Simulation summary

According to PBEsol, a silicon substitutional on germanium (SiGe) in Cr3GeC [Cmcm] (1/6 substitution) has a substitution energy E_sub of -0.58 eV.
At the r2SCAN+rVV10 level, SrCaNi4F12 [C2/m] (remark: doubtful: it includes the strain energy of another functional's geometry) shows an E_form of -2.93 eV per atom.
At the PBEsol+DMFT level, the (110) surface of HfMoO4 [I41/amd] (7.0 Å film) shows a largest long-lived d-shell local moment in the paramagnetic state of 1.848 μ_B and a maximum equal-time d-shell moment of 2.180 μ_B.
According to r2SCAN+D3(BJ), a neutral As-on-B antisite (next to 3 As and 1 P) in Al3B3P4As2 [P3m1] (48-atom cell) has a calculated HOMO-LUMO gap of 0.000 eV.